compound, symmetry, method, G [GPa], tensile modulus [GPa]
Ga3BO6, Pnma, r2SCAN+rVV10, 100, 260
NaGdCd10O8S4, "P1, No. 1", DFT-r2SCAN, 18, 50
stannite copper zinc silicon selenide, -, DFT-r2SCAN, 31, 82
LiPb4GdTh6Cl36, P1, r2SCAN+rVV10, 7, 19
CsGaSe3, R-3, r2SCAN+rVV10, 6, 16
TlMg7RhSn15O40, "Pm, No. 6", DFT-r2SCAN, 62, 165
Zr4AsN3, "P63/mmc, No. 194", DFT-r2SCAN, 132, 329
CaHf4O9, I-4, DFT-r2SCAN, 93, 242
yttrium oxyselenide, "P-3m1, No. 164", r2SCAN+rVV10, 69, 174
MgCoGaO4, "Imma, No. 74", DFT-r2SCAN, 86, 225
La3Sc2AsS6, "Cmc21, No. 36", r2SCAN+rVV10, 24, 65
NiPd2Si3, "P21/c, No. 14", DFT-r2SCAN, 67, 178